DFT results

Q: What does r²SCAN + SOC give for Ru2Si (space group Pnma, No. 62) (r2SCAN structure, axes b < a < c)?
A: The v_F (Fermi-surface average) is 3.21 ×10⁵ m/s.

Q: What does LAK give for Co2Si-type Pd2Sn (r2SCAN structure, axes b < a < c)?
A: The v_F (Fermi-surface average) is 7.48 ×10⁵ m/s.

Task: estimate the HSE06 result for YGa2 (space group P6/mmm, No. 191) (r2SCAN structure) (remark: the lattice has imaginary phonons at 295 K in one or more functionals).
Answer: v_F (Fermi-surface average) 8.11 ×10⁵ m/s

Q: What does LAK give for CaBe2Ge2-type SrPd2Sb2 (r2SCAN structure)?
A: The v_F (Fermi-surface average) is 6.30 ×10⁵ m/s.

Task: estimate the r²SCAN + SOC result for CaAu4Cd2 (space group I4/mmm, No. 139) (r2SCAN structure).
Answer: v_F (Fermi-surface average) 9.61 ×10⁵ m/s

Q: What does r²SCAN + SOC give for LaRhGe2 (space group Cmcm) (r2SCAN structure, axes c < a < b)?
A: The v_F (Fermi-surface average) is 6.35 ×10⁵ m/s.

Q: What does r2SCAN give for Ta5Ga3 (space group I4/mcm, No. 140) (r2SCAN structure)?
A: The v_F (Fermi-surface average) is 3.29 ×10⁵ m/s.

Q: What does LAK give for TaNiB2 (space group Pnma, No. 62) (r2SCAN structure, axes b < a < c)?
A: The v_F (Fermi-surface average) is 4.41 ×10⁵ m/s.

Task: estimate the r²SCAN + SOC result for orthorhombic Cu2GeSe3 (r2SCAN structure, axes a < c < b) (remark: it has a gap, or nearly one, in some functional, so may be no metal).
Answer: v_F (Fermi-surface average) 3.27 ×10⁵ m/s

Task: estimate the LAK result for Bi2Te3-type In2Te3 (r2SCAN structure) (remark: without dispersion, so weakly bound layers or chains may lie too far apart).
Answer: v_F (Fermi-surface average) 4.91 ×10⁵ m/s

Task: estimate the PBEsol result for Zr5GeSb3 (space group P63/mcm) (r2SCAN structure).
Answer: v_F (Fermi-surface average) 3.64 ×10⁵ m/s

Q: What does r2SCAN give for LaPd2Sb2 (space group P4/nmm, No. 129) (r2SCAN structure)?
A: The v_F (Fermi-surface average) is 6.60 ×10⁵ m/s.

Q: What does PBEsol give for cubic perovskite CsHgCl3 (r2SCAN structure) (remark: without dispersion, so weakly bound layers or chains may lie too far apart; its Fermi surface is small, so slight doping could change this greatly; it has a gap, or nearly one, in some functional, so may be no metal)?
A: The v_F (Fermi-surface average) is 4.59 ×10⁵ m/s.

Task: estimate the PBEsol result for TaRuSi (space group Ima2, No. 46) (r2SCAN structure, axes c < a < b).
Answer: v_F (Fermi-surface average) 2.11 ×10⁵ m/s

Q: What does PBEsol give for RbAg5Se3 (space group P4/nbm, No. 125) (r2SCAN structure) (remark: its Fermi surface is small, so slight doping could change this greatly)?
A: The v_F (Fermi-surface average) is 2.80 ×10⁵ m/s.

Task: estimate the PBEsol result for LuPt2B (space group P6_222, No. 180) (r2SCAN structure).
Answer: v_F (Fermi-surface average) 3.18 ×10⁵ m/s